Calculated properties

V3SnGe5 in C2 by PBEsol → aggregate compressional wave velocity VP 5.869 km s⁻¹, isotropic aggregate VS 3.514 km s⁻¹, Debye temperature from elastic constants 468.7 K
La3Al2Ga2 in Immm by HSE06 → aggregate compressional wave velocity VP 4.376 km s⁻¹, isotropic aggregate VS 2.592 km s⁻¹, Debye temperature from elastic constants 283.7 K
orthorhombic BiSbSc8Se6 in Cmmm by PBEsol → aggregate compressional wave velocity VP 4.946 km s⁻¹, isotropic aggregate VS 2.740 km s⁻¹, Debye temperature from elastic constants 328.5 K
triclinic ordered Mg0.2Cd0.6Hg0.2Se0.2Te0.8 in P1 by PBEsol → aggregate compressional wave velocity VP 3.224 km s⁻¹, isotropic aggregate VS 1.539 km s⁻¹, Debye temperature from elastic constants 161.1 K
orthorhombic AgAu3Ta6 in Amm2 by PBEsol (remark: doubtful: it relaxed to a cell whose proportions differ from the given one's by over 8%) → aggregate compressional wave velocity VP 4.234 km s⁻¹, isotropic aggregate VS 2.088 km s⁻¹, Debye temperature from elastic constants 270.4 K
rhombohedral AuIrNb3V3 in R3 by PBEsol → aggregate compressional wave velocity VP 5.601 km s⁻¹, isotropic aggregate VS 2.909 km s⁻¹, Debye temperature from elastic constants 390.3 K
GaAlBAs2P in C2 by PET-OMAD-S (machine-learned potential) → aggregate compressional wave velocity VP 5.962 km s⁻¹, isotropic aggregate VS 3.353 km s⁻¹, Debye temperature from elastic constants 419.4 K
CoNi3Cu2 in Pmn21 by r2SCAN → aggregate compressional wave velocity VP 5.643 km s⁻¹, isotropic aggregate VS 2.834 km s⁻¹, Debye temperature from elastic constants 426.9 K
tetragonal AlC2Fe2MgNi4 in I4/mmm by PBEsol → aggregate compressional wave velocity VP 7.396 km s⁻¹, isotropic aggregate VS 4.044 km s⁻¹, Debye temperature from elastic constants 615.4 K
InAlGa4PAs5 in Cm by PET-OMat-S (machine-learned potential) → aggregate compressional wave velocity VP 4.794 km s⁻¹, isotropic aggregate VS 2.779 km s⁻¹, Debye temperature from elastic constants 317.5 K
tetragonal Al4As6In4NP in I-42m by PET-OMat-S+D3(BJ) (machine-learned potential) → aggregate compressional wave velocity VP 4.897 km s⁻¹, isotropic aggregate VS 2.634 km s⁻¹, Debye temperature from elastic constants 306.3 K
orthorhombic BiScTe3Y3 in Amm2 by PBEsol → aggregate compressional wave velocity VP 3.968 km s⁻¹, isotropic aggregate VS 2.102 km s⁻¹, Debye temperature from elastic constants 231.1 K